Computed values

According to HSE06 on r2SCAN geometries, a Zn atom (bonded to 5 O at 2.00 to 2.27 Å) in amorphous InGaZnO4 quenched at 3 K/ps (pristine structure from quench run 4) (remark: such values missed their lab check; a learned potential made the glass) has a ⁶⁷Zn quadrupole coupling constant (C_Q) of -20.8 MHz.